Simulation summary

single W adatom on Cu(100) with 0.25 ML Au substituted into the top layer | RPBE (remark: the same calculation in r2SCAN+rVV10 missed its lab check on metal adatoms; a lower site may have been missed; the adatom is metastable, as it's lower once it enters or rearranges the surface; the adatom is partly embedded, or the surface buckles under it; functionals disagree on its spin; the added element's arrangement is assumed) | adsorption energy from the free atom (negative if bound) -2.872 eV
Ru(CO)5(ads) on Ru(0001) | RPBE//rev-vdW-DF2 (remark: the same calculation in rev-vdW-DF2 missed its lab check; a ligand is bound by another atom than usual; some starts fell apart, so it may be short-lived) | adsorption energy (negative if bound) -2.15 eV | formation energy (against Ru(s), CH4(g), H2O(g) and H2(g)) 8.26 eV